formula, symmetry, case, expt., functional, remark, electron effective mass [m₀]
chalcopyrite AgGaS2, I-42d, +2.4% biaxial strain in the (100) plane, -, r²SCAN, -, 0.17
monoclinic C₆H₂Cl₂O₄, "P2₁/c, No. 14", -1% equibiaxial strain in (001), -, r2SCAN+D3(BJ), -, 2.92
polar orthorhombic hafnium dioxide, "Pca2₁, No. 29", -1.5% uniaxial deformation along [001], -, GGA-PBEsol, -, 1.74
K2Sn4SeS7, P1, +3% biaxial strain in the (010) plane, -, r²SCAN, -, 0.74
hexagonal PdBaO₃, "P6₃/mmc, No. 194", -, -, TPSS, -, 1.06
BaSrLaTaO6, Cm, +3% uniaxial strain along [001], -, r²SCAN, -, 0.91
Pb6STe5, C2/m, -2% biaxial strain in the (010) plane, -, r²SCAN, -, 0.15
orthorhombic Cd₂PbSTe₂, "Imm2, No. 44", -, -, GGA-PBEsol, -, 0.38
LaHAt2, R3m, -, -, vdW-DF2, doubtful, 3.76
monoclinic C₄H₄As₈, "P2₁/c, No. 14", -, -, rVV10, -, 0.78
monoclinic Zr₂Hf₂S₅Se₃, "Pm, No. 6", [100]–[010] shear strain: +3%, -, LDA, -, 0.41
tetragonal BaCrO₄ (barium chromate), "I4₁/a, No. 88", at 2.5 GPa, -, LDA, -, 3.45
C28H22O2S4, P21/c, at 1 GPa, -, r2SCAN+rVV10, -, 2.18
monoclinic C₈H₄As₂, "P2₁/c, No. 14", -, -, optB88-vdW, -, 1.24
monoclinic AsS₃F, "Pc, No. 7", at the lattice parameters of PS₃F, -, PBEsol+D3(BJ), -, 1.05
triclinic C₆H₈O₄, "P1, No. 1", at 1 GPa, -, PBEsol+D3(BJ), doubtful, 2.48
monoclinic C₅H₅NO₃S, "P2₁/c, No. 14", at 1.5 GPa, -, r2SCAN+D3(BJ), -, 1.90
monoclinic Mo₄Bi₃LaN₁₂, "C2, No. 5", -, -, r²SCAN, -, 1.26
LiNbRuGe, F-43m, -, -, GGA-PBEsol, -, 0.33
tetragonal Cd₂Pb₃S₅, "I4/mmm, No. 139", -, -, TASK, -, 0.28
monoclinic ZnCdMg₂Te₄, "Cm, No. 8", -0.5% uniaxial deformation along [001], -, HSE, -, 0.16
monoclinic Sb₈Se₅STe₆, "Cm, No. 8", -1.5% uniaxial deformation along [100], -, r2SCAN+D3(BJ), -, 0.12
Y2Sc2InN5, C2, -, -, r²SCAN, doubtful, 0.42
corundum-type indium sesquioxide, "R3̄c, No. 167", "uniaxial ε_[11̄00] = -4.5%, ε_⊥ = 0", unstrained In2O3 (Ia-3): electron mass = 0.3 m_e (density-of-states), HSE, -, 0.22